| Crystal | Method | Remark | Thermochemical threshold energy at 0 K [eV] |
|---|---|---|---|
| the gas-phase ion-pair formation e⁻ + SbOBr3 → SbOBr2⁺ (rearranged) + Br⁻ + e⁻ | PBE0-D3(BJ)//ωB97X-D3(BJ) | not checked against measurements | 7.68 |
| the gas-phase ion-pair formation e⁻ + PdCl2 → PdCl⁺ + Cl⁻ + e⁻ | PBE0-D3(BJ)//ωB97X-D3(BJ) | not checked against measurements | 8.52 |